With DFT-r2SCAN, we obtain for Sc4Rh2AuIn in R-3m, rhombohedral a heat of formation of -0.80 eV per atom.
With r²SCAN+rVV10, we obtain for K3TlTh2Se6 in C2/m, monoclinic a heat of formation of -1.67 eV per atom.
Calculations on BaCuTe2Se4 in I-42m with r²SCAN+rVV10 yield a heat of formation of -0.64 eV per atom.
With DFT-r2SCAN, we obtain for V6Cr5Al in Immm, orthorhombic a heat of formation of -0.03 eV per atom.
With DFT-r2SCAN, we obtain for Sr2Ir3Al9 in C2/c a heat of formation of -0.73 eV per atom.
Calculations on (HBr)2(Se2Br2) in P1, triclinic with r²SCAN+rVV10 yield a heat of formation of -0.15 eV per atom.
Calculations on Na2MgIrO4 in P2/m, monoclinic with DFT-r2SCAN yield a heat of formation of -1.77 eV per atom.
Calculations on Ca3AuAl3Ge2 in P-62m, hexagonal with DFT-r2SCAN yield a heat of formation of -0.69 eV per atom.